Calculated properties

Within DFT (r2SCAN), Be2AlF7 (space group C2/m, #12) is found to have a mean atomic volume of 13.9 Å3/atom.

Within DFT (r2SCAN), Cd2UO5 (space group C2/c) is found to have an incompressibility of 113 GPa.

Within PBE0, NaLuHgF6 (space group P-1, #2) is found to have a mean atomic volume of 12.3 Å3/atom.

Li3Co2Fe2O8 (space group C2/m, #12) was studied in r2SCAN+U, where its total magnetic moment per atom equals 0.60 μB per atom.